Computed values

Q: What does r2SCAN give for vacancy-ordered double perovskite Rb₂PtCl₆?
A: The calculated direct band gap is 2.142 eV.